crystal	system	method	remark	adsorption energy before reaction (negative if bound) [eV]	reaction energy (from the separated reactants to the separated products) [eV]	reaction energy (from the separated reactants to the adsorbed products, before desorption) [eV]	desorption energy of the gaseous product [eV]
α-cristobalite SiO2(101) with 4.9 single silanols per nm²	reaction B-O-H* + SiH3(NiPr2) → B-O-SiH3* + HNiPr2 (next cycle's ligand exchange; following O-H* + BCl3 → O-BCl2* + HCl and then O-BCl2* + H2O → O-BCl(OH)* + HCl and then O-BCl(OH)* + H2O → O-B(OH)2* + HCl; the grafted B is bonded to one O of the surface), 1.63 nm² cell	rev-vdW-DF2//r2SCAN+rVV10	not checked against measurements	-0.71	-0.52	-0.86	0.35